Calculated properties

r2SCAN with semicore states run on amorphous oxide of In and Zn in the atomic ratio 1:1, O atom (bonded to 4 Zn at 1.96 to 2.04 Å), pristine structure from quench run 7 (remark: such values missed their lab check; a learned potential made the glass) finished: ¹⁷O quadrupolar coupling constant C_Q = -2.05 MHz
a mean-field microkinetic model on RPBE//rev-vdW-DF2 (worse than guessing on published processes) run on thermal atomic layer deposition of Ni on Ni(111) using Ni(tmeda)Cl₂ followed by (CH₃)₂NNH₂, doses: 10 Pa for 2 s then 100 Pa for 10 s, with 5 s purges, tmeda: tetramethylethylenediamine (remark: this model missed its lab check; the model has no sink for the precursor's carbon, so any that stays limits growth; the precursor may be bound too weakly, as this method favours another spin; unlimited, CVD-like growth from an endless supply of gas, with solid C favoured) finished: net per-cycle Ni growth at 400 °C = 1.3 atoms/nm²
harmonic transition-state theory on r2SCAN+rVV10//rev-vdW-DF2 run on CoSi₂(110) surface reaction SiI₂N(C(CH₃)(NCH(CH₃)₂))(CH(CH₃)₂) → SiIN(C(CH₃)(NCH(CH₃)₂))(CH(CH₃)₂) + I (Co/Si termination, all species adsorbed) (remark: the same calculation in rev-vdW-DF2 missed its lab check on barriers; the saddle has no imaginary mode on a rigid slab) finished: log10 of the rate constant of the forward reaction in s⁻¹ at 200 °C = 11.5, log10 of the rate constant of the forward reaction in s⁻¹ at 300 °C = 11.7, log10 of the rate constant of the forward reaction in s⁻¹ at 400 °C = 11.9, log10 of the reverse rate constant in s⁻¹ at 300 °C, per site at unit coverages = 7.4
r2SCAN run on hexagonal Ti₂AlN in P6₃/mmc, F trapped at a vacancy of N, F at a site neighboring 6 Ti (remark: rough, from a coarse k-mesh) finished: trace of the relaxation volume tensor = 1.0 Å^3
HSE06 on r2SCAN geometries run on amorphous oxide of In and Zn in the atomic ratio 5:1, O atom (bonded to 3 In and 1 Zn; 3.72 Å from the defect) at interstitial H (charge -1; as a hydroxyl; nearest metals Zn at 2.4 Å, Zn at 2.4 Å, Zn at 2.5 Å, In at 2.5 Å and In at 3.1 Å) (remark: such values missed their lab check; a learned potential made the glass; metals trap two of the electrons, and in HSE06 such forms are almost never as stable as charge +1; includes a lasting rearrangement of the glass) finished: ¹⁷O quadrupolar coupling constant C_Q = 2.16 MHz
r2SCAN ΔSCF on r2SCAN+rVV10 geometries run on bare (1̄11) surface of monoclinic ZrO₂, Mg atom (bonded to 3 C, and to 3 O of the surface) of intact adsorbed MgCp2, coverage = 0.75/nm2 (remark: its lab check passed, but had no case like this; partly dissociated, with a bond stretched by over 18%; its calibration, in a metal, may not carry over) finished: Mg 2p3/2 core-level binding energy (CLBE, from the surface's pre-adsorption vacuum level, aligned to one measured peak) = 55.22 eV
G0W0@ωB97X-D3(BJ)//ωB97X-D3(BJ) run on gaseous IrF(CO), name: carbonylfluoroiridium (remark: not checked against measurements) finished: binding energy of occupied level 7 counted down from the HOMO, degenerate levels counted once = 13.7 eV, binding energy of occupied level 8 counted down from the HOMO, degenerate levels counted once = 16.4 eV, binding energy of occupied level 9 counted down from the HOMO, degenerate levels counted once = 17.3 eV, binding energy of occupied level 10 counted down from the HOMO, degenerate levels counted once = 19.8 eV, binding energy of occupied level 11 counted down from the HOMO, degenerate levels counted once = 34.2 eV, binding energy of occupied level 12 counted down from the HOMO, degenerate levels counted once = 35.2 eV
r2SCAN+rVV10 run on β-Si₃N₄(0001) with 6.0 NH₂/nm² and 6.0 NH/nm², band of the bend of CH bonded to two C and Ru (mixed with the C-C stretch of CH bonded to two C and Ru; the 2nd highest in wavenumber of 4 such; 2 modes per cell) at the reacting site after the step N-H* + RuCp2 → N-Ru(C5H5)* + CpH, 1.5 nm² per periodic cell (remark: not checked against measurements; the product may have lower forms) finished: IR band intensity per simulation cell (electric field along the surface normal) = 0.3 km/mol
r2SCAN+rVV10 run on interstitial B inside the layer of free-standing monolayer InSe (remark: the same atoms are lower as another defect; not checked against measurements) finished: formation energy of the neutral defect relative to α-B = 3.80 eV
r2SCAN run on Ti2AlC in P63/mmc, Rh migration by the vacancy mechanism, on Al's site, paired with a vacancy of Al (remark: this method missed its lab check; diffusion in real samples may be far faster) finished: Ea for diffusion, equilibrium cv, vs. bulk Al = 3.70 eV
r2SCAN run on amorphous-phase Ga₂O₃, O atom (bonded to 3 Ga; 3.12 Å from the defect) at an O vacancy holding one H (charge +1; as H on metal; the missing O was bonded to 3 Ga; nearest metals Ga at 1.7 Å, Ga at 1.9 Å, Ga at 2.8 Å, Ga at 2.9 Å and Ga at 3.2 Å) (remark: not checked against measurements; a learned potential made the glass; without the cell's charged background, about 0.2 eV higher per unit of positive charge; with the core hole its sign may differ) finished: initial-state oxygen 1s core-electron binding energy minus its mean value in the film without defects = -0.96 eV, initial-state chemical shift of the O 1s XPS binding energy from the same atom's defect-free value = -0.01 eV
r2SCAN run on cubic gallium arsenide, complex formed by magnesium replacing gallium and silicon replacing gallium (Mg_Ga–Si_Ga), charge 0, Cs symmetry, local vibrational mode: the 5th highest of 6, mainly a stretch of As-Mg finished: vibrational frequency in the harmonic approximation = 333 cm⁻¹, ω_harm (²⁶Mg substituted for ²⁴Mg at the defect Mg) = 324 cm⁻¹
RPBE run on cubic AlAs (aluminum arsenide) in F4̄3m, constant hydrostatic P = 8 GPa, tension ∥ [100], other σij relaxed, σ and ε referenced to the state under P alone finished: true stress at 15% tensile strain = 14.5 GPa, true stress at 17.5% tensile strain = 17.3 GPa, true stress at 20% tensile strain = 19.9 GPa
DD-r2SCAN run on α-quartz SiO2 in P3221, Zr on Si's site next to interstitial O, net spin 0 μB at charge 0 and 1 μB at charge -1 (remark: a lower electronic state was found; such barriers missed their lab check, and real ones can be far lower) finished: classical barrier to electron trapping by the defect in charge state 0, from configuration-coordinate curves = 0.00 eV, Marcus barrier for electron capture in charge state 0 = 0.04 eV, classical hole capture barrier at charge -1 from the configuration coordinate diagram = 0.81 eV, Marcus barrier height for hole trapping at the defect with charge -1 = 0.04 eV
PBEsol at r2SCAN's lattice run on CuAu-I ordered In₀.₅Ga₀.₅As, complex formed by silicon replacing gallium and the arsenic vacancy (Si_Ga–V_As), In/Ga ordered on alternating (001) planes (real alloy mostly random), charge state 0, Cs symmetry finished: mean bond length d_Si–As from the defect Si to its 3 nearest As atoms (64-atom host supercell, 1×1×1 k-mesh) = 2.476 Å
r2SCAN on r2SCAN+rVV10 geometries run on slab model of the orthorhombic Pca21 HfO₂ (111) surface (free-standing, 8 cation layers), polar axis along c, 4 O per surface replaced by 2 F each, per 45 Å² cell (remark: not checked against measurements; includes the effect of the field from its faces' net charge) finished: energy with respect to the bulk monoclinic (P21/c) phase and isolated HF and H₂O molecules at 0 K = -117.1 meV per cation